We ran r2SCAN+rVV10 on the reaction O-H* + Ru(EtCp)2 → O-Ru(EtCp)* + EtCpH (Ru(EtCp)2 = bis(ethylcyclopentadienyl)ruthenium) at a full inhibitor layer of 1,3-dimethylimidazol-2-ylidene (bound by IMe + H* → C5H9N2*; 0.7 per nm²) on methylated amorphous SiO2 (a model of SiOCH), with 2.8 Si-CH3 and 1.4 OH per nm² (1.45 nm² cell) (remark: not checked against measurements; one patch of a glass that a learned potential made; the slab may have a lower form) and found that its transition-state level, with the zero of energy at the separated reactants is 1.39 eV, its activation barrier from the adsorbed state is 2.29 eV, its ΔE_TS = E_TS(with inhibitor) − E_TS(without inhibitor), best site on each surface is 0.20 eV, its reaction energy from the separated reactants to the adsorbed products is 0.47 eV and its reaction energy from the separated reactants to the separated products is 2.13 eV. When a Hf-on-As substitution in monoclinic arsenic selenide in P21/c (4e position, CN = 3 (Se), average neighbour distance 2.42 Å) is calculated with DD-RSH-CAM, the minimum Hf–Se interatomic distance in charge state -2 is 2.51 Å, the Hf off-site displacement, q = -2 is 0.84 Å, the minimum Hf–Se interatomic distance in charge state -3 is 2.49 Å and the Hf off-site displacement, q = -3 is 0.84 Å. We ran PBEsol on pseudomorphic Co/TaC(100) with a clean substrate surface (remark: the same calculation in r2SCAN+rVV10 missed its lab check on wetting) and found that its ΔE_f (ML 1) per atom vs. unstrained bulk metal, negative for wetting is 1.10 eV, its incremental formation energy per atom of layer 2 vs. unstrained bulk metal is -0.03 eV, its incremental formation energy per atom of layer 3 vs. unstrained bulk metal is 0.33 eV, its change in surface energy on adding the first monolayer, relative to the bulk metal is 1.77 J m⁻² and its −E_ads per atom for the first monolayer, relative to free atoms (positive = bound) is 4.72 eV. We ran transition-state theory on r2SCAN-D4//PBE0-D3(BJ) on the gas-phase reaction GeCl3(NEt2) → GeHCl3 + EtN=CHMe (remark: not checked against measurements) and found that its base-10 logarithm of the high-pressure limiting rate constant (in s⁻¹) at 200 °C is -14.9, its base-10 logarithm of the high-pressure limiting rate constant (in s⁻¹) at 300 °C is -10.0 and its base-10 logarithm of the high-pressure limiting rate constant (in s⁻¹) at 400 °C is -6.5. We ran HSE06 on r2SCAN geometries on an O atom (bonded to 3 In and 1 Ga; 3.59 Å from the defect) at an O vacancy holding one H (charge +1; as H on metal; the missing O was bonded to 1 In and 2 Ga; nearest metals Ga at 2.1 Å, Ga at 2.5 Å, In at 3.1 Å, Ga at 3.2 Å and Ga at 3.6 Å) in amorphous indium-gallium oxide (2:1 In:Ga) (remark: such values missed their lab check; a learned potential made the glass) and found that its ¹⁷O C_Q is -2.09 MHz. When CF3COOH on hydroxylated monoclinic ZrO2(-111) with 4.5 bridging OH per nm² (molecularly adsorbed at 0.75 per nm²) is calculated with r2SCAN+rVV10 (remark: at best metastable, as a reacted form is lower in r2SCAN+rVV10; a bond of the surface opens), the adsorbate charge state from Bader charge analysis (net charge, electron gain negative) is -0.23 e and the adsorption-induced vacuum level shift is 0.42 eV. When the reaction SiMe3Cl → SiC2H6* + CH3* + Cl* (SiMe3Cl = chlorotrimethylsilane) on Ru(0001) (clean surface) (1.01 nm² slab cell, gas phase at 10 Pa) is calculated with transition-state theory on rev-vdW-DF2//r2SCAN+rVV10 (remark: this method missed its lab check on sticking probabilities; with estimated vibrations), the log10 of the forward rate constant from the adsorbed state (s⁻¹) at 250 °C is 6.3. When Co at the Rh(111)/3C-SiC(111) coincidence interface with Si-terminated SiC (on the most open Rh position, 1 solute per 0.75 nm², 4:3 surface-cell ratio, 30° in-plane rotation, SiC under 0.7% and 0.7% strain) is calculated with r²SCAN (remark: not checked against measurements; an idealized interface, with no sites tried inside the SiC), the dopant or impurity segregation energy, bulk Rh substitutional site as zero (negative if trapped) is 0.16 eV. We ran r2SCAN-D4//ωB97X-D3(BJ) on gaseous SiH3OO (name: silylperoxyl radical) (remark: not checked against measurements) and found that its ionisation energy (vertical) is 10.26 eV, its vertical EA is 1.03 eV, its AEA (anion rearranges) is 2.57 eV and its vertical detachment energy (VDE) of the structurally rearranged anion is 3.53 eV. When the addition reaction MoO2F2 + BCl3 → MoO(BCl2O)ClF2 in the gas phase is calculated with PW6B95-D3(BJ)//ωB97X-D3(BJ) (remark: not checked against measurements; a lower saddle may exist), the ΔH‡ (298 K, singlet path, vs. separated reactants) is 12.7 kJ mol⁻¹. When the reaction Sn* + 4 F* + HI(g) → Sn vacancy + SnF3I(g) + HF(g) at a top Sn atom (originally bonded to 6 F) on SnF4(001) facet (1.65 nm² surface cell) is calculated with r2SCAN+rVV10 (remark: this method missed its lab check on which materials etch), the overall reaction energy per atom removed is 3.81 eV. When HfNiGe in Pnma (r2SCAN structure, axes b < a < c) is calculated with r2SCAN+SOC + Boltzmann transport with a constant mean free path (remark: not checked against measurements), the three-axis average of the transverse orbital MR at a field-mean free path product of 100 T nm is 6.0 %, the three-axis average of the transverse orbital MR at a field-mean free path product of 1000 T nm is 140 %, the longitudinal orbital magnetoresistance Δρ/ρ at Bℓ = 100 T nm, averaged over three axes is 0.81 % and the longitudinal orbital magnetoresistance Δρ/ρ at Bℓ = 1000 T nm, averaged over three axes is 8.9 %. We ran rev-vdW-DF2//r2SCAN+rVV10 on C2H4 on clean Si(100)-p(2×2) with buckled dimers (molecularly adsorbed at 0.85 per nm²) (remark: the same calculation in r2SCAN+rVV10 missed its lab check) and found that its E_slab+ads − E_slab − E_ads,free is -2.07 eV. We ran RPBE//rev-vdW-DF2 on the CH2C adsorbate on Mo(110) (remark: the same calculation in rev-vdW-DF2 missed its lab check; some starts fell apart, so it may be short-lived) and found that its formation energy w.r.t. CH4(g) + H2(g) is 2.01 eV. When the product-side complex on the gas-phase pathway from HfI4 + Si(NH2)3 to HfI3 + SiI(NH2)3 (doublet; second reactant: a molecular model of a K centre, which is a threefold Si with an unpaired electron; surface modeled: silicon nitride) is calculated with PBE0-D3(BJ)//ωB97X-D3(BJ) (remark: not checked against measurements; strong spin-orbit coupling is left out), the H(298 K) − ΣH(free reactants, 298 K) is -142.3 kJ mol⁻¹. When the reaction H(g) + F* → HF(g) (abstraction by a radical) at a surface C atom on 4H-SiC(000-1) with all other surface sites terminated by H (a neighbouring C is H-terminated, 0.98 nm² supercell) is calculated with rev-vdW-DF2//r2SCAN+rVV10 (remark: not checked against measurements), the energy change on reactant adsorption (adsorbed minus separated) is -0.09 eV, the reaction energy from separated reactants to separated products is -1.58 eV, the reaction energy from isolated reactants to adsorbed products (before desorption) is -2.06 eV and the desorption energy of the gas-phase product is 0.48 eV.